First-principles data

r²SCAN predicts that a Cl interstitial defect in cubic BP (charge +1) has a distance from Cl to B (the nearest B) of 1.75 Å, a stretching force constant between Cl and B (the nearest B) of 17.1 eV/Å², a distance from Cl to P (the nearest P) of 1.93 Å, a stretching force constant between Cl and P (the nearest P) of 21.1 eV/Å², a distance from Cl to B (the 2nd nearest B) of 2.37 Å and a stretching force constant between Cl and B (the 2nd nearest B) of 4.6 eV/Å².